Simulation summary

## alpha-Al2O3 (space group R-3c), La on Al's site next to interstitial H, charge -1, atom: Al with 1 H at 1.70 Å and 6 O at 1.85 to 2.20 Å, 1.7 Å from the defect
r2SCAN results
net Bader charge on Al in the ground state: 2.50 e
change in Al Bader charge relative to the perfect crystal: -0.01 e